CaAuIn in Pnma, (100) surface, 7.3 Å slab | PBEsol | E_vac − EF 2.83 eV
Rb2SnAs2 in Ibam, germanium substituting for arsenic (Ge(As)), 1 in every 12 substituted | r2SCAN | net spin magnetization integrated over the cell 1 μB | maximum atom-resolved spin moment 0.354 μB
Zr4BTe4 in C2/m, P substituting for Te (4-fold site), 1 in 12 | PBEsol | average DOS within approximately ±0.4 eV of the Fermi level 0.393 states/eV per atom
NdZnAsO in P4/nmm, (100) surface, 4.0 Å slab | r2SCAN | ionization potential (IP) 4.32 eV
SrO2 in Cmcm, Lu substituting for Sr, 1 in 12 | HSE06 (remark: doubtful) | computed widest DOS gap near the Fermi level EF 2.930 eV
MnCoNi2 in P4/mmm, vanadium substituting for manganese, 1 in every 8 substituted | PBEsol | substitution energy -0.92 eV
Pb7S3Se4 in C2/m, neutral selenium-on-sulfur antisite (Se(S)) (site 2 of 2), supercell of 28 atoms | B3LYP | computed widest DOS gap near the Fermi level EF 1.249 eV | computed energy separation between the highest filled and lowest empty states 1.249 eV
Ni2SiO4 in Fd-3m, C substituting for O, 12.5% C | rSCAN | net spin magnetization integrated over the cell 6 μB | maximum atom-resolved spin moment 1.666 μB
Ba6RuOsN6O in R3 | SevenNet-0 (machine-learned potential) | volume 22.5 A^3/atom
NbMo3 in Fm-3m, (110) surface, 4.5 Å slab | HSE06 (remark: doubtful: it includes the strain energy of another functional's geometry) | E_surf 3.01 J m⁻²
Co2PdNi in P-6m2, (11-20) surface, 5.1 Å slab | r2SCAN | average nearest-neighbor distance 2.411 Å | film thickness measured between the outermost atomic centers 4.252 Å | minimum nearest-neighbour distance 2.337 Å
ZrTiIr2Co2Zn2 in P-4m2, sodium substituting for zirconium (Na(Zr)), 1 in every 4 substituted | HISS | average DOS within approximately ±0.4 eV of the Fermi level 0.266 states/eV per atom
MnFe6Ge6 in P6/mmm, (10-11) surface, 3.8 Å film | PBEsol | E_vac − EF 4.57 eV
NbV2C in Cmcm, (010) surface, 13.2 Å slab | vdW-DF3-opt1 | average DOS within approximately ±0.2 eV of the Fermi level 0.763 states/eV per atom
FeF2, (001)-oriented slab, ca. 10 Å thick | r2SCAN (remark: not the ground state; doubtful: the result may owe much to the strain of another method's geometry) | conduction band minimum below the vacuum level 4.20 eV
TaWN2 in P3m1, (11-20) surface, 4.5 Å slab | HSE06 (remark: doubtful: it includes the strain energy of another functional's geometry) | E_surf 1.29 J m⁻²
RhAu7 in Fm-3m, Ga substituting for Au (next to 12 Au), 1 in 28 | optB88-vdW | average DOS within approximately ±0.4 eV of the Fermi level 0.579 states/eV per atom
SnGeSi4 in I-4m2 | HSE06 | enthalpy of formation 0.09 eV per atom
LaCo2Ga5 in Immm, (010) surface, 10.2 Å slab | HSE06 | computed band gap Eg 0.00 eV
Cu3AgGe2S6 in P1 | PBEsol+D3(BJ) (remark: doubtful: it includes the strain energy of another functional's geometry) | ΔE_mix vs. Cc Cu2GeS3 and Cc Ag2GeS3 7.619 meV atom⁻¹
PtNi3Al4 in I4/mmm, (100) surface, 6.2 Å slab | HSE06 (remark: doubtful) | average DOS within approximately ±0.2 eV of the Fermi level 0.334 states/eV per atom
CrRu2 in C2/m, (100) surface, 4.6 Å film | r2SCAN | E_surf 2.93 J m⁻²
Ti3MoCo2Si2Ge in Pm | SevenNet-0 (machine-learned potential) (remark: doubtful: the cell and its end members may not have kept one structure) | ΔE_mix vs. Amm2 Ti3MoCo2Si3 and Amm2 Ti3MoCo2Ge3 -8.416 meV atom⁻¹
CsAuNH3 in C2/c, barium substituting for cesium (Ba(Cs)), 1 in every 8 substituted | BEEF-vdW | computed energy separation between the highest filled and lowest empty states 0.000 eV